Computed values

Calculations on orthorhombic La$_{12}$Ni$_{5}$Zn (Immm, #71) with r²SCAN yield a Zn 3d electron count per atom (filled states) of 10 and a normalized first moment of the occupied Zn 3d projected density of states about E$_{F}$ of -6.87 eV.
Calculations on K3Eu(PO4)2 (P21/m) with r²SCAN yield a P 3p electron count per atom (filled states) of 1.1, an occupied P 3p band center relative to the valence band maximum of -4.77 eV, an O 2p electron count per atom (filled states) of 5.0 and an occupied O 2p band center relative to the valence band maximum of -2.43 eV.
Calculations on monoclinic Y$_{2}$BiPaO$_{8}$ (P2/m, #10) with r²SCAN yield a Pa 6d electron count per atom (filled states) of 1.5, an occupied Pa 6d band center relative to the valence band maximum of -3.26 eV, a Pa 5f electron count per atom (filled states) of 1.5, an occupied Pa 5f band center relative to the valence band maximum of -1.62 eV, an O 2p electron count per atom (filled states) of 4.8 and an occupied O 2p band center relative to the valence band maximum of -2.01 eV.
With r²SCAN, we obtain for SrCo2GaN (Cmcm) a N 2p electron count per atom (filled states) of 4.3 and a normalized first moment of the occupied N 2p projected density of states about E$_{F}$ of -4.28 eV.
With r²SCAN, we obtain for Ni2Ge (Pmmn) a Ni 3d electron count per atom (filled states) of 8.9, a normalized first moment of the occupied Ni 3d projected density of states about E$_{F}$ of -1.95 eV, a Ge 4s electron count per atom (filled states) of 1.5, a normalized first moment of the occupied Ge 4s projected density of states about E$_{F}$ of -9.81 eV, a Ge 4p electron count per atom (filled states) of 3.1 and a normalized first moment of the occupied Ge 4p projected density of states about E$_{F}$ of -4.64 eV.
Calculations on HfMnRu2 (P4/mmm) with r²SCAN yield a Hf 5d electron count per atom (filled states) of 2.9, a normalized first moment of the occupied Hf 5d projected density of states about E$_{F}$ of -2.93 eV, a Mn 3d electron count per atom (filled states) of 5.5, a normalized first moment of the occupied Mn 3d projected density of states about E$_{F}$ of -2.84 eV, a Ru 4d electron count per atom (filled states) of 7.4 and a normalized first moment of the occupied Ru 4d projected density of states about E$_{F}$ of -2.44 eV.
With r²SCAN, we obtain for monoclinic Cs$_{2}$TlF$_{5}$ (C2/m, #12) a F 2p electron count per atom (filled states) of 5.7 and an occupied F 2p band center relative to the valence band maximum of -1.00 eV.
Calculations on triclinic Hf$_{2}$Te$_{3}$ (P$\bar{1}$, #2) with r2SCAN+rVV10 yield a Hf 5d electron count per atom (filled states) of 3.1, a normalized first moment of the occupied Hf 5d projected density of states about E$_{F}$ of -3.15 eV, a Te 5s electron count per atom (filled states) of 1.7, a normalized first moment of the occupied Te 5s projected density of states about E$_{F}$ of -12.19 eV, a Te 5p electron count per atom (filled states) of 4.4 and a normalized first moment of the occupied Te 5p projected density of states about E$_{F}$ of -3.86 eV.
With r²SCAN, we obtain for Cd3TeO6 (P21/c) an O 2p electron count per atom (filled states) of 5.2 and an occupied O 2p band center relative to the valence band maximum of -2.29 eV.
Calculations on NaMgIrO4 (Imma) with r²SCAN yield an Ir 5d electron count per atom (filled states) of 6.4, an occupied Ir 5d band center relative to the valence band maximum of -3.93 eV, an O 2p electron count per atom (filled states) of 5.0 and an occupied O 2p band center relative to the valence band maximum of -3.35 eV.
With r2SCAN+rVV10, we obtain for monoclinic Cs$_{2}$CeAc$_{2}$S$_{6}$ (C2/m, #12) a Cs 5p electron count per atom (filled states) of 6.0, an occupied Cs 5p band center relative to the valence band maximum of -7.44 eV, a Ce 5d electron count per atom (filled states) of 2.1, a Ce 4f electron count per atom (filled states) of 1.0, an occupied Ce 4f band center relative to the valence band maximum of -0.43 eV and an Ac 6d electron count per atom (filled states) of 1.7.
Calculations on monoclinic Sb$_{4}$Te$_{3}$Se$_{3}$ (Cm, #8) with r2SCAN+rVV10 yield a Sb 5s electron count per atom (filled states) of 1.9, an occupied Sb 5s band center relative to the valence band maximum of -8.96 eV, a Sb 5p electron count per atom (filled states) of 2.6, a Te 5s electron count per atom (filled states) of 1.9, an occupied Te 5s band center relative to the valence band maximum of -11.37 eV and a Te 5p electron count per atom (filled states) of 4.2.